First-principles data

* breakup of the free negative ion GeH3Br⁻ into GeH3⁻ and Br fragments: ωB97M-V//ωB97X-D3(BJ) (remark: not checked against measurements) 0 K dissociation energy 2.20 eV
* gas-phase reaction W(CO)3(N2)⁻ → W(CO)3⁻ + N2: ωB97M-V//ωB97X-D3(BJ) (remark: not checked against measurements) 0 K dissociation energy 0.98 eV
* gas-phase dissociation ZnEt(SMe)⁺ → ZnEt⁺ + SMe: ωB97M-V//ωB97X-D3(BJ) (remark: not checked against measurements) 0 K dissociation energy 1.84 eV
* gas-phase dissociation InBr3(NCMe)⁻ (in loosely held pieces) → InBr3⁻ + MeCN, NCMe: acetonitrile: ωB97M-V//ωB97X-D3(BJ) (remark: not checked against measurements) 0 K dissociation energy 0.48 eV
* gas-phase dissociation Zn(SMe)2⁺ → Zn(SMe)⁺ + SMe: ωB97M-V//ωB97X-D3(BJ) (remark: not checked against measurements) 0 K dissociation energy 2.34 eV
* gas-phase dissociation CH3CCl3⁺ (in loosely held pieces) → CH3CCl2⁺ + Cl, parent molecule: 1,1,1-trichloroethane: ωB97M-V//ωB97X-D3(BJ) (remark: not checked against measurements) 0 K dissociation energy 0.15 eV
* gas-phase dissociation Mo(PhEt)(CO)⁺ → Mo(PhEt) + CO⁺, PhEt: ethylbenzene: ωB97M-V//ωB97X-D3(BJ) (remark: not checked against measurements) 0 K dissociation energy 9.94 eV
* dissociation of SiBrI3⁻ into SiBrI2 and I⁻ in the gas phase: ωB97M-V//ωB97X-D3(BJ) (remark: not checked against measurements) 0 K dissociation energy 1.62 eV
* gas-phase dissociation PtMe2⁺ → PtMe⁺ + CH3: ωB97M-V//ωB97X-D3(BJ) (remark: not checked against measurements; spin-contaminated; lacks the spin-orbit correction) 0 K dissociation energy 3.04 eV
* the gas-phase dissociation SiCl3(OtBu)⁺ → SiCl2(OtBu)⁺ + Cl: ωB97M-V//ωB97X-D3(BJ) (remark: not checked against measurements) 0 K dissociation energy 1.83 eV
* gas-phase dissociation CuCp(OH)⁺ → CuCp + OH⁺: ωB97M-V//ωB97X-D3(BJ) (remark: not checked against measurements; the double hybrid and the other functionals disagree) 0 K dissociation energy 7.57 eV
* the gas-phase dissociation Fe(CO)3(PH3)⁺ → Fe(CO)3⁺ + PH3: ωB97M-V//ωB97X-D3(BJ) (remark: not checked against measurements; far from the other functionals; a ground state's spin is unsure) 0 K dissociation energy 1.24 eV